Crystal, System, Method, Remark, "Energy of the transition state less that on the clean surface, both relative to the gas [eV]"
"dissociation of adsorbed Si₃H₈ into adsorbed SiH₃SiHSiH₃ and H on the Ni-covered, Si-terminated NiSi₂(111) surface (15.6 Ni nm⁻²)", 1.15 nm² surface supercell, r²SCAN+rVV10//rev-vdW-DF2, "the same calculation in rev-vdW-DF2 missed its lab check on clean surfaces' barriers; the barrier may be far too high, as the path may not begin at the reactant's lowest pose; it binds differently on the clean surface", -3.33
reaction Ru(chd)(CO)3* → Ru(cyclo[CH2CHCHCHCHCH])(CO)3* + H* on Al-terminated RuAl(100) precovered with 14.9 Al per nm², "1.61 nm² cell, chd: 1,3-cyclohexadiene", rev-vdW-DF2, this method missed its lab check on clean surfaces' barriers; the layer is metastable; it binds differently on the clean surface, 1.16
the reaction Si2H6* + Cl* → SiH3SiH2* + HCl* on Si-terminated CoSi2(111) precovered with 9.0 Cl per nm², 1.12 nm² cell, optB88-vdW//rev-vdW-DF2, "the same calculation in rev-vdW-DF2 missed its lab check on clean surfaces' barriers; the barrier may be too high, as the path starts above the reactants' lowest state; the surface itself rearranges; the layer rearranges into a higher form than its reference, and a lower one may exist; may include a further rebuilding of the surface; it binds differently on the clean surface", 2.32
the reaction SiCl4* → SiCl3* + Cl* on Si-terminated Mo3Si(110) precovered with 7.4 Cl per nm², 1.35 nm² cell, RPBE//rev-vdW-DF2, "the layer rearranges into a higher form than its reference, and a lower one may exist; the clean surface's value is doubtful", 2.14